DFT results

ordered Sc0.125In0.375Al0.5N (P3m1), Ge_In center (site 3 of 3), 1 in 9 by DFT (PBEsol) => substitution energy -0.69 eV
Ga4VO8 (C2/m), Sn substituting for Ga (4-fold site), 1 in 8 by r2SCAN-L => total spin magnetic moment of the cell 3 μB, highest spin magnetic moment among all atomic sites 1.434 μB